First-principles data

one CO2 molecule on free-standing monolayer h-BN with a ten-atom hole (two fused rings) whose 8 rim atoms each carry one H, the relaxed defect's two sides differ, and one is called the upper, in its physisorption well on the upper side / r2SCAN+rVV10 / minimum molecule–sheet distance d(C_mol–H_sheet) 2.77 angstrom / minimum molecule–sheet distance d(C_mol–B_sheet) 3.31 angstrom / longest C-O bond length in the molecule 1.170 Å / maximum atomic displacement in the sheet 0.60 angstrom / total spin magnetic moment 0.00 Bohr magnetons